Calculated properties

r²SCAN+rVV10 predicts that the reaction AlCl3(py)* + pyridine(g) → AlCl3(py)2* (py = pyridine) at a top Al atom (originally bonded to 3 O) on clean α-Al2O3(0001) (in-plane supercell area: 1.37 nm2) (remark: not checked against measurements; a state may be metastable; crowded by its periodic images) has an energy of reaction for ligand uptake of -1.02 eV.
transition-state theory on r²SCAN-D4//PBE0-D3(BJ) gives the gas-phase reaction As(NEt2)3 + NH3 → As(NH2)(NEt2)2 + HNEt2 (remark: not checked against measurements; the barrier from the reactants' complex may be much higher) a log10(k_obs/s⁻¹) under pseudo-first-order conditions, 100 Pa co-reactant, 200 °C of -11.5, a log10(k_obs/s⁻¹) under pseudo-first-order conditions, 100 Pa co-reactant, 300 °C of -9.1 and a log10(k_obs/s⁻¹) under pseudo-first-order conditions, 100 Pa co-reactant, 400 °C of -7.4.